Computed values

TiRh7 (Fm-3m) (+1% biaxial strain in the (110) plane) was studied in r²SCAN (remark: doubtful: the k-mesh, or the interpolation on it, may be too coarse), where its density of electronic states g(E) within roughly 0.2 eV on either side of the Fermi level equals 0.865 states/eV per atom. Zr₂Au₂C (R3̄m, rhombohedral) was studied in vdW-DF-cx, where its density of electronic states g(E) within roughly 0.2 eV on either side of the Fermi level equals 0.465 states/eV per atom. MnCoZn₄ (Immm, orthorhombic) (fixed MnRuZn₄ cell) was studied in GGA-PBEsol, where its density of electronic states g(E) within roughly 0.2 eV on either side of the Fermi level equals 0.404 states/eV per atom, its spin polarisation in the vicinity of the Fermi level equals -13.36 % and its largest on-site spin moment equals 3.433 μB. RuSb (Pnma) was studied in LDA, where its density of electronic states g(E) within roughly 0.2 eV on either side of the Fermi level equals 0.977 states/eV per atom. HfW₂TaC₄ (C2/m, monoclinic) was studied in WC, where its density of electronic states g(E) within roughly 0.2 eV on either side of the Fermi level equals 0.258 states/eV per atom. Within optB88-vdW+U, ScPt₂Zn₂ (P4/mmm, tetragonal) is found to have a density of electronic states g(E) within roughly 0.2 eV on either side of the Fermi level of 0.544 states/eV per atom. FeAlSi₂ (Cmcm, orthorhombic) (+1.5% uniaxial deformation along [001]) was studied in TPSS, where its density of electronic states g(E) within roughly 0.2 eV on either side of the Fermi level equals 0.354 states/eV per atom. Within r²SCAN, Sr2Cu2SiGe3 (Amm2) is found to have a density of electronic states g(E) within roughly 0.2 eV on either side of the Fermi level of 0.316 states/eV per atom. Ir₈Ge (I4/mmm, tetragonal) (+3% (110) biaxial strain, out-of-plane dimension fixed) was studied in r²SCAN, where its density of electronic states g(E) within roughly 0.2 eV on either side of the Fermi level equals 1.179 states/eV per atom, its strain energy equals 50.54 meV atom⁻¹ and its mean in-plane stress σ_∥ (positive = tensile) equals 17.35 GPa. K₂Tl₃ (I4/mmm, tetragonal) was studied in LDA (remark: doubtful), where its density of electronic states g(E) within roughly 0.2 eV on either side of the Fermi level equals 0.336 states/eV per atom. ordered W₀.₂₅Mo₀.₇₅N (C2/m, monoclinic) (+2% strain along [001], no Poisson relaxation) was studied in GGA-PBEsol, where its density of electronic states g(E) within roughly 0.2 eV on either side of the Fermi level equals 0.446 states/eV per atom, its strain energy equals 7.263 meV atom⁻¹ and its applied uniaxial stress (σ > 0 for tension) equals 11.85 GPa. Within WC, La₂AgSi (Fm3̄m, cubic) is found to have a density of electronic states g(E) within roughly 0.2 eV on either side of the Fermi level of 0.979 states/eV per atom and an average electron speed at the Fermi level of 2.459 10⁵ m/s.